Computed values

According to DFT (r2SCAN), Sr8Au2In (space group C2/m) has a Sr 4d projected DOS at the Fermi level (states/eV per Sr atom) of 0.66, an Au 5d projected DOS at the Fermi level (states/eV per Au atom) of 0.028, an In 5s projected DOS at the Fermi level (states/eV per In atom) of 0.019 and an In 5p projected DOS at the Fermi level (states/eV per In atom) of 1.00.

At the DFT (r2SCAN) level, trigonal CoAuSb2 (space group P-3m1, no. 164) shows a Curie–Weiss temperature of 56 K.

According to DFT (r2SCAN), tetragonal TiNi15Ge4 (space group P4/mmm, no. 123) has a L* value of 84, a CIE a* of 1, a CIELAB yellow-blue coordinate b* of 6 and a CIE 1976 a,b chroma of 6.

At the r2SCAN with spin–orbit coupling level, C6H18MgN4O12S2 (space group P-1) shows a SOC-corrected r2SCAN band gap of 5.20 eV.

At the DFT (r2SCAN) level, tetragonal W2AlB2 (space group P4/mbm, no. 127) shows an absorption cross section per unit volume of a small sphere in water from 400 to 700 nm of 7.1 μm²/μm³ and an absorption cross section per unit volume of a small sphere in water from 700 to 1350 nm of 5.0 μm²/μm³.

At the hybrid DFT (HSE06) level, trigonal LaMnCrO6 (space group P-31c, no. 163) shows a calculated energy gap of 1.99 eV.

According to r2SCAN+U, rhombohedral NiTi2(PO4)3 (space group R-3c, no. 167) has a m_n* parallel to the (001) plane of 46 m0 and a m_e* along c of 12 m0.

According to DFT (r2SCAN), Pt2ZnSi2 (space group C2/m) has an interband contribution to ε_2 at 3 eV of 15 and an interband contribution to ε_2 at 5 eV of 9.4.

At the r2SCAN+rVV10 level, C11H11AgN2O3S (space group P-1) shows a bulk modulus of 19 GPa.

At the DFT (r2SCAN) level, tetragonal La6SnBi (space group P4/mmm, no. 123) shows a modulus of rigidity of 23.6 GPa, a Young's modulus of 60.3 GPa, a Poisson's ratio of 0.28, a density of 7.46 g/cc, a bulk modulus (K) of 44.9 GPa and a universal anisotropy of 0.44.

At the DFT (r2SCAN) level, Y2CoCdC (space group P4/mmm) shows a cell volume per atom of 19.0 Å³/atom.

At the DFT (r2SCAN) level, tetragonal Co9Si4B2 (space group I-42m, no. 121) shows a plasma frequency of 2.90 eV, a √⟨v_F²⟩ of 3.41 ×10⁵ m/s, an electrical resistivity times electron MFP of 21.4 ×10⁻¹⁶ Ω m², a min. plasma freq. of 2.05 eV, an ω_p,max of 4.11 eV and a resistivity–mean free path product along the best axis of 11.8 ×10⁻¹⁶ Ω m².

At the DFT (r2SCAN) level, hexagonal GdCuGe (space group P6_3/mmc, no. 194) shows an elastic stiffness C11 of 204 GPa, an elastic stiffness C12 of 58.4 GPa, an elastic stiffness C13 of 60.5 GPa, an elastic stiffness C33 of 111 GPa and an elastic stiffness C44 of 58.7 GPa.

According to hybrid DFT (HSE06), monoclinic La2(C4O4)(SO4)2·4H2O (space group P2_1/c, no. 14) has a calculated direct gap E_g^dir of 4.45 eV and a bandgap calculated with spin–orbit coupling (SOC) of 4.46 eV.

According to DFT (r2SCAN), cubic Ti2Rh6B (space group Fm-3m, no. 225) has a cell volume per atom of 13.4 Å³/atom.

According to DFT (r2SCAN), triclinic Mg3ZnGa (space group P1, no. 1) has a R(450 nm) of 82 %, a R(550 nm) of 80 %, a R(633 nm) of 81 % and a R(650 nm) of 81 %.

At the DFT (r2SCAN) level, the Mössbauer signal from 193Ir nuclei in cubic ScIrCuSn (space group F-43m, no. 216) shows a δ(Ir) relative to metallic Ir of 0.34 mm/s and a ΔE_Q(Ir) of 0.00 mm/s.

According to DFT (r2SCAN), Y3FeGa3Ge2 (space group P-62m) has an elastic stiffness C11 of 140 GPa, an elastic stiffness C12 of 49.5 GPa, an elastic stiffness C13 of 53.4 GPa, an elastic stiffness C33 of 191 GPa and an elastic stiffness C44 of 81.2 GPa.

At the r2SCAN+U level, rhombohedral Na2MnGeF6 (space group R3, no. 146) shows an elastic stiffness C15 of -3.7 GPa.

According to DFT (r2SCAN), NpNi4Au (space group F-43m) has an E_form of -0.28 eV per atom.

At the DFT (r2SCAN) level, tetragonal Mg2ZnSn (space group P4/mmm, no. 123) shows a Zn 3d projected DOS at the Fermi level (states/eV per Zn atom) of 0.008, a Sn 5s projected DOS at the Fermi level (states/eV per Sn atom) of 0.032 and a Sn 5p projected DOS at the Fermi level (states/eV per Sn atom) of 0.47.

At the DFT (r2SCAN) level, orthorhombic Y2In3Ga2 (space group Cmmm, no. 65) shows a R(450 nm) of 60 %, a R(550 nm) of 62 %, a R(633 nm) of 66 % and a R(650 nm) of 66 %.

According to DFT (r2SCAN), Ag2NbV2S6 (space group P-1) has a m_h* at 18° from [1−10] of 1.1 m0, a m_h* at 17° from [01−1] of 1.5 m0 and a m_h* at 12° from [111] of 1.7 m0.

At the DFT (r2SCAN) level, orthorhombic Bi2TaO5F (space group Pca2_1, no. 29) shows an electron effective mass along a of 0.32 m0, a m_e* along c of 0.45 m0 and an effective electron mass in the b direction of 23 m0.